Simulation summary

Si(100)-(2×1), with one Br on each dimer atom, after replacing 1.7 Br per nm² by F, reaction Br(surface) + HF(g) → F(surface) + HBr(g), 1.18 nm² cell by r²SCAN+rVV10 (remark: this method missed its lab check on metals) => ΔEr averaged over coverage from 0 to this value -0.17 eV, coverage-averaged reaction energy, 0.8 nm⁻² → this coverage -0.17 eV
amorphous oxide of Ga and Zn in the atomic ratio 2:1, O atom (bonded to 2 Ga and 1 Zn; 3.06 Å from the defect) at an O vacancy (charge +2; the missing O was bonded to 2 Ga and 1 Zn; nearest metals Zn at 2.2 Å, Ga at 2.7 Å, Ga at 3.3 Å, Ga at 3.5 Å and Zn at 3.5 Å) by HSE06 on r²SCAN geometries (remark: such values missed their lab check; a learned potential made the glass) => electric quadrupole coupling constant C_Q of the O-17 nucleus 4.84 MHz
InAs (F-43m), in compression along [111], other stresses relaxed by PBEsol (remark: past the first instability in r2SCAN) => compressive true stress σ_true at 20% compressive strain 11.7 GPa, compressive true stress σ_true at 21% compressive strain 11.6 GPa, compressive true stress σ_true at 22% compressive strain 11.0 GPa
beta-Ga2O3 (C2/m), Ca on Ga's site next to Zr on Ga's site, in its lowest form at each charge by HSEsol (remark: not checked against measurements) => donor level (0/+) above Ev 0.46 eV, pressure coefficient of ε(+1/0) − EV 12 meV/GPa, pressure coefficient of EC − ε(+1/0) 33 meV/GPa
interstitial-type O defect near the interface of an orthorhombic Hf0.5Zr0.5O2(100) layer on non-crystalline SiO2, 1.0 Å into the amorphous SiO2 from interface 2, bonded to 1 O at charge +2, bonded to 1 Hf + 1 Si at charge -2, Fermi level at the VBM of orthorhombic Hf0.5Zr0.5O2, against O2 molecules by r2SCAN (remark: one site in one model; includes a wider rearrangement of the stack; not checked against measurements) => ΔHf (q = +1) -1.15 eV
isolated Al adatom on Al(111) with 0.25 ML of Mo substituted into the surface layer by transition-state theory on r²SCAN+rVV10 with PBEsol's prefactor (remark: not checked against measurements; the saddle is unconfirmed; the slab's magnetism may be an artefact; the added element's arrangement is assumed) => k_hop per path along the easiest direction (T = 25 °C) 22000 s⁻¹, k_hop per path along the easiest direction (T = 100 °C) 960000 s⁻¹, k_hop per path along the easiest direction (T = 250 °C) 7.2e+07 s⁻¹, k_hop per path along the easiest direction (T = 400 °C) 7.8e+08 s⁻¹
amorphous oxide of In and Ga in the atomic ratio 3:1, In atom (bonded to 6 O at 2.12 to 2.52 Å), quenched structure 8, no defects by LAK on r²SCAN geometries (remark: such values missed their lab check, which had only other elements; a learned potential made the glass) => indium-115 quadrupolar coupling C_Q 254 MHz
4H-SiC (P6_3mc), complex formed by P on the C site and Sc on the Si site, 4H polytype, charge 0, on the C site with 4 Si at 1.89 Å and the Si site with 4 C at 1.88 to 1.89 Å, atom: C with 3 Si at 1.82 to 1.84 Å and 1 Sc at 2.08 Å, 2.1 Å from the defect by r2SCAN => ground-state partial charge on carbon from Bader analysis -2.62 e, change in C Bader charge relative to the perfect crystal 0.11 e
regular Si-Si bond with added OH near the interface of nitrided SiO2 on Si(001), d_int = 1.2 Å (in Si, from interface #1) by r2SCAN (remark: one site in one model; this method missed its lab check) => r(O-H) at charge +1 0.972 Å, harmonic wavenumber of the O-H stretching vibration for charge state +1 3653 1/cm, anharmonic oxygen-hydrogen stretching wavenumber, charge +1 3470 1/cm, harmonic vibrational frequency of the O-D stretch, charge +1 2659 1/cm, anharmonic O-deuterium stretching vibrational frequency in the +1 charge state 2562 1/cm
amorphous phase of In-Ga-Zn-O with 2:1:3 cation stoichiometry, O atom (neighbours Zn at 1.98 Å (which has 4 O), Zn at 1.98 Å (4 O), Zn at 2.09 Å (4 O), In at 2.10 Å (5 O); 2.54 Å from the defect) at an O vacancy (charge +2; the missing O was bonded to 1 In, 1 Ga and 2 Zn; nearest metals Zn at 2.1 Å, Zn at 2.3 Å, In at 2.4 Å, Ga at 2.4 Å and Zn at 3.3 Å), broadened by 1 eV, energy scale aligned to the experimental peak of ZnO by r²SCAN with a full core hole (remark: not checked against measurements; a learned potential made the glass) => O K-edge XAS peak cross-section (1st of 4 peaks) 0.97 Mb, O K-edge XANES peak height (absolute cross section, 2nd of 4 peaks) 1.02 Mb, O K-edge XAS peak height (absolute cross section, 3rd of 4 peaks) 0.83 Mb, O K-edge absorption cross section at the 4th of 4 peaks 0.48 Mb
BSG oxide with a 4:15 B-to-Si atomic ratio (simulation cell Si30B8O72), one triplet O2 molecule by rev-vdW-DF2 on r²SCAN+rVV10 geometries (remark: not checked against measurements; the glass is a bond-switching model; the search can miss sites where the gas takes an electron or reacts) => median permeation barrier over 5 cells (highest point on the lowest-barrier path through the glass, relative to the free gas) 0.65 eV, median diffusion barrier over 5 cells (highest point on the lowest-barrier path through the glass, relative to the lowest-energy site) 0.93 eV
amorphous phase of In-Ga-Zn-O with 2:3:1 cation stoichiometry, Ga atom (neighbours O at 1.84, 1.85, 2.06 and 2.09 Å; H at 1.60 Å; nearest metal Zn at 2.98 Å; 1.6 Å from the defect) at an O vacancy holding one H (charge -1; as H on metal; the missing O was bonded to 3 In and 1 Ga; nearest metals Ga at 2.0 Å, In at 2.3 Å, In at 2.3 Å, In at 2.4 Å and Ga at 2.8 Å) by HSE06 ΔSCF on r²SCAN geometries (remark: not checked against measurements; a learned potential made the glass; it may ionize in a larger cell; metals trap two of the electrons, and in HSE06 such forms are almost never as stable as charge +1; includes a lasting rearrangement of the glass; without the cell's charged background, about 0.2 eV higher per unit of positive charge) => XPS chemical shift ΔEb of the Ga 2p level relative to its mean in the defect-free film -0.49 eV